First-principles data

When Mg2CdHg3Te6 (C2) is calculated with GGA-PBEsol, the formation energy is -0.4 eV/atom.
When Sb2SeTe2 (R-3m) is calculated with LDA, the formation energy is -0.2 eV/atom.
When Pt2Pd2Al3Zn (Fmm2, No. 42) is calculated with GGA-PBEsol, the formation energy is -0.8 eV/atom.
We ran GGA-PBEsol on a sheet of Cr2BrCl5 and found that its formation energy is -1.1 eV/atom.
We ran LDA on a sheet of InGaS2 (P63mc) (1 layer) (remark: doubtful: it includes the strain energy of another functional's geometry) and found that its formation energy is -0.6 eV/atom.
In experiments on GeO2 (hexagonal, P3121), the formation enthalpy is -132.6 kcal/mol. When α-cristobalite GeO2 (P41212) is calculated with GGA-PBE, the formation energy is -1.4 eV/atom.
As measured, Bi2Se2Te (R-3m) has a formation enthalpy of -128 kJ/mol. We ran LDA on skippenite (Bi2Se2Te) (R-3m) (remark: doubtful: it includes the strain energy of another functional's geometry) and found that its formation energy is -0.3 eV/atom.
We ran r²SCAN on TaNb3AsP3 (Cm) and found that its formation energy is -1.0 eV/atom.